First-principles data

Compound & Symmetry & System & Method & Remark & Result \\
\hline
amorphous MgAl2O4 & - & reaction Mg-O + HF → Mg-F + H-O of one molecule with one Mg-O bond, at one 2.09 Å bond picked as typical, with the attacked Mg bonded to 4 O, and the leaving O to 2 Al and 2 Mg at angles of 84°, 102° and 129° to the bond, in the product & r2SCAN+rVV10 & a learned potential made the glass; other bonds change too; the molecule falls apart with no barrier & Bader charge of the attacked Mg 1.70 e; Bader charge of the leaving O -1.53 e; Bader charge of the molecule's F -0.90 e; Bader charge of the transferred H 0.62 e \\
Cu on Ga's site near the interface of amorphous Al2O3 on amorphous InGaZnO4 & - & 1.9 Å into the amorphous InGaZnO4 from interface 1 & HISS & one site in one model; a metastable level in HSE06; includes a wider rearrangement of the stack; involves a charge at which the stack's own anions bond to each other; its depth differs with its charge & transition level above valence band of amorphous InGaZnO4 (+2/+1) 1.58 eV \\
YAG (Al5O12Y3) & Ia-3d, No. 230 & Fe on the Al site (Fe_Al), on the 24d site with 4 O neighbours at a mean 1.77 Å & HSE06 & this method missed its lab check & highest stable charge 2 e; lowest stable charge -1 e \\
an isolated pair of neutral Re and Os atoms & - & lowest electronic state found, spin-unrestricted & scalar-relativistic r2SCAN & - & expectation value of S² (1 Å apart) 3.76; expectation value of S² (1.1 Å apart) 3.76; expectation value of S² (1.2 Å apart) 3.76; expectation value of S² (1.3 Å apart) 3.76; expectation value of S² (1.4 Å apart) 3.76; expectation value of S² (1.5 Å apart) 3.77 \\
insertion SiCl(CH3)3(g) + SiHCl(g) → CH3SiHClSiCl(CH3)CH3(g) & - & - & PBE0-D3(BJ)//ωB97X-D3(BJ) & the same calculation in ωB97M-V missed its lab check on activation energies & activation enthalpy at 298 K (from separated reactants, singlet path) 39.0 kJ/mol \\
α-cristobalite SiO2(101) slab with single (Q3) silanols at a coverage of 4.9 nm⁻² & - & Co atom (in CHCoO2; bonded to 2 O and C, and to 2 O of the surface) of the adsorbed product of the step O-Co(C5H5)* + HCOOH → O-Co(O2CH)* + CpH (earlier: CoCp2 binds at O-H and loses Cp as CpH), coverage 0.61 per nm² & HSE06 ΔSCF on r2SCAN+rVV10 geometries & its lab check passed, but had no case like this; its calibration, in a metal, may not carry over; the product may have lower forms; less sure, as electrons probably drifted into a level that the hole pulls down; about the mean of a spin-split line; functionals disagree widely; less sure for a transition metal in a compound & core-level Co 2p3/2 binding energy (from the vacuum level of the adsorbate-free surface, calibrated to one measured line) 789.00 eV \\
cleavage of the Si–N bond in the silicon nitride model cluster Si(NH2)(OH)2-N(SiH3)2 by aqueous OH⁻ in the presence of N(CH3)4⁺ & - & 3 further explicit waters, etchant at 1 mol/L, its parts already together, associative path & ωB97M-V/SMD//B3LYP-D4 & this method missed its lab check; the change with temperature is unreliable; ωB97M-V's Si-N barriers are far below those from measured etch rates & Gibbs energy barrier at 80 °C (largest rise from the reactants or any minimum reached first) 58.1 kJ/mol; log10 of the Eyring rate per bond in s⁻¹ (80 °C, 1 mol/L of preassociated etchant) 4.3 \\
interstitial hydrogen near the SiO2/Si(001) heterointerface & - & 2.7 Å into the amorphous SiO2 from interface 1, bonded to 1 O at charge +1, bonded to 1 Si at charge -1, Fermi level at the VBM of Si, against H2 molecules & r2SCAN & one site in one model; not checked against measurements & formation energy (charge 0) 2.36 eV; formation energy (charge -1) 2.63 eV \\